Computed values

DFT (PBEsol) predicts that trigonal In₃ScAl₂N₆ (space group P31m, trigonal) (with the lattice vectors of In₃Al₂GaN₆) has a calculated E_g of 1.29 eV.